## CCTO (CCTO), (100) slab
r²SCAN results
surface energy: 1.12 J m⁻²

## LiYPdGe2(112) surface (I-4m2)
r²SCAN results
surface energy: 1.13 J m⁻²

## LiSrMgSiN3(11-2) surface (C2/m)
r²SCAN results
surface energy: 1.09 J m⁻²

## Sb3Te2(10-13) surface (P-3m1)
r²SCAN results
remark: perhaps lowered by a distortion
surface energy: 0.34 J m⁻²

## WRh (Pmma), (111) surface
r²SCAN results
surface energy: 2.95 J m⁻²

## SrLa2Ga6(30-32) surface (P6/mmm)
r²SCAN results
surface energy: 1.08 J m⁻²

## VCr8(210) surface (I4/mmm)
r²SCAN results
surface energy: 2.78 J m⁻²

## NdMoO4Br(02-1) surface (P-1)
r²SCAN results
surface energy: 0.37 J m⁻²

## pseudocubic Si3P4 (P-43m), (311) surface
r²SCAN results
remark: may be polar
surface energy: 0.97 J m⁻²

## Pt4Cu5Al(122) surface (P-1)
r²SCAN results
surface energy: 1.66 J m⁻²

## Cu2BeSnTe4 (I-4), (110) surface
r²SCAN results
remark: may be polar
surface energy: 0.43 J m⁻²

## Heusler Ni2HfAl(110) surface (Fm-3m), no spin
r²SCAN results
surface energy: 1.90 J m⁻²

## V5B6(151) surface (Cmmm)
r²SCAN results
surface energy: 3.48 J m⁻²

## Fe8Si(310) surface (C2/m)
r²SCAN results
surface energy: 2.54 J m⁻²

## Cs2NaSbBr6(210) surface (Fm-3m)
r2SCAN+rVV10 results
surface energy: 0.25 J m⁻²

## PaSc3Os4(102) surface (P4/mmm)
r²SCAN results
surface energy: 2.28 J m⁻²